Simulation summary

Calculations on CaYMg6 (space group Amm2) with r2SCAN yield an interband ε2 (0.5 eV) of 93, an interband ε2 (0.75 eV) of 55, an interband ε2 (1 eV) of 38, an interband ε2 (1.25 eV) of 27, an interband ε2 (1.5 eV) of 22 and an interband ε2 (2 eV) of 11.